First-principles data

r²SCAN on HSE06 geometries gives interstitial iron (Fe(i)) in Si-I (charge +1, spin 3/2, about C3v symmetry, nucleus: Si with 4 Si at 2.33 to 2.39 Å and 1 Fe at 2.47 Å, 2.47 Å from the atom with the most spin) an atomic spin population (Voronoi partitioning) of 0.027 electrons.
r²SCAN predicts that Al1 N1 (P63mc, No. 186) (hexagonal wurtzite, tensile loading parallel to [2-1-13], cell otherwise free to deform) has a length of the most stretched Al–N bond at 12.5% tensile strain of 1.995 Å, a length of the most stretched Al–N bond at 15% tensile strain of 2.021 Å, a length of the most stretched Al–N bond at 17.5% tensile strain of 2.049 Å, a length of the most stretched Al–N bond at 20% tensile strain of 2.080 Å, a length of the most stretched Al–N bond at 22.5% tensile strain of 2.115 Å and a length of the most stretched Al–N bond at 24.2% tensile strain of 2.141 Å.